Compound  Space group  Functional  Result
LiGdAl2  #225  r²SCAN  calculated energy band gap 0.0 eV
ScPdCuGa  #216  r²SCAN  density 7.73 g/cm³; cohesive energy 4.33 eV atom⁻¹; Fermi-level density of states 0.478 per eV per atom